r2SCAN gives TaNb11Si11B in Imm2, no. 44 an E_form of -0.60 eV/atom. r2SCAN gives LaY2S4 in Cmcm, no. 63 an E_form of -2.44 eV/atom. r2SCAN+rVV10 gives LaPdSb in P6_3/mmc, no. 194 an E_form of -1.26 eV/atom. r2SCAN predicts that Tl4Sr8RhNb10ReO40 in P4/m, no. 83 has an E_form of -2.75 eV/atom. r2SCAN predicts that caesium metaborate in R-3c, no. 167 has an E_form of -2.43 eV/atom. Experimentally, it has a formation enthalpy of -972 kJ/mol (298 K). r2SCAN+rVV10 gives GdIn7Se20 in P1 an E_form of -0.55 eV/atom. r2SCAN gives oxammite ((NH4)2C2O4·H2O) an E_form of -0.84 eV/atom. r2SCAN gives K3VO3(O2) in Cm an E_form of -2.04 eV/atom.